{"formula": "hydroxylated α-cristobalite SiO2(101) (single silanols, 4.9 OH/nm²)", "case": "band of the O-H stretch of hydrogen-bonded OH bonded to Hf and Si (one mode per cell) at the reacting site after the step Ge-O-H* + HfCl4 → Ge-O-HfCl3* + HCl (earlier: GeCl4 binds at O-H and loses Cl as HCl, then H2O replaces the grafted group's Cl with OH, releasing HCl (three times)), 1.6 nm² per periodic cell", "xc": "r²SCAN+rVV10", "remark": "such values missed their lab check in r2SCAN+rVV10; the product may have lower forms", "harmonic wavenumber [1/cm]": 3392, "harmonic frequency with H replaced by D [1/cm]": 2472}